Within HSEsol, the (001) ScSeS surface in #12 (15.1 Å thick layer) (remark: doubtful: it includes the strain energy of another functional's geometry) is found to have an E_surf of 0.40 J/m^2.
the (110) MnCo4Ga5 surface in #123 (5.9 Å thick layer) was studied in DFT-PBEsol (remark: doubtful), where its magnetization M equals 0.41 μ_B/atom.
the (110) FeIr8 surface in #139 (11.4 Å thick layer) was studied in DFT-r2SCAN, where its DOS near EF (about ±0.2 eV) equals 1.094 states/eV per atom, its spin polarisation of the electronic states near the Fermi level equals 4.30 % and its highest spin magnetic moment among all atomic sites equals 3.110 μ_B.
Within DFT-r2SCAN, a Be dopant on a Pb site in PbSe2 in #140 (on 1 of 8 sublattice sites) (remark: doubtful) is found to have an energy of substitution of 0.82 eV.